wurtzite ZnO (P63mc), at 8 GPa
functional: r2SCAN meta-GGA
theoretical direct band gap: 1.309 eV
experimental value: ZnO (P63mc) at ambient pressure: band gap = 3.3 eV (298 K)

rocksalt PbSe (Fm-3m, No. 225), ε_biax = -0.5% in the (111) plane
functional: SCAN
theoretical direct band gap: 0.547 eV
experimental value: unstrained PbSe (rocksalt, Fm-3m): smallest direct gap = 0.29 eV (300 K, direct)

B2NP (P-4m2, No. 115), ε_biax = -1.5% in the (001) plane
functional: GW (G₀W₀@PBE)
theoretical direct band gap: 2.144 eV

rosiaite (PbSb2O6)
functional: HSE03
theoretical direct band gap: 3.347 eV

rocksalt LiF
functional: revPBE
theoretical direct band gap: 9.417 eV
experimental value: band gap = 14.2 eV (single crystal, direct)

PbCdS2 (P-4m2, No. 115)
functional: HSE06@PBE
theoretical direct band gap: 1.953 eV

H2CdO2 (P-3m1)
functional: PBEsol+D3
theoretical direct band gap: 2.064 eV

NaPF6 (Fm-3m, No. 225)
functional: DFT-LDA
theoretical direct band gap: 7.233 eV